DFT results

| Formula | Space group | Case | Theory | Result |
|---|---|---|---|---|
| Bi2O6RuSc | R3 | - | GGA-PBEsol | density of states within about 0.2 eV of the Fermi level 0.481 states/eV per atom; spin polarisation near the Fermi level -95.68 %; largest spin moment on one atom 0.746 μB |
| η-AuSn4 | Ccce | (001)-plane biaxial strain: -2.25%, cell clamped out of plane | GGA-PBE | density of states within about 0.2 eV of the Fermi level 0.417 states/eV per atom; mean in-plane stress, positive in tension -3.090 GPa |
| C5NbTa2Ti2 | R3m | at 3 gigapascals | r²SCAN | density of states within about 0.2 eV of the Fermi level 0.282 states/eV per atom |
| HgSnGeO | R3m | - | r²SCAN | density of states within about 0.2 eV of the Fermi level 0.144 states/eV per atom |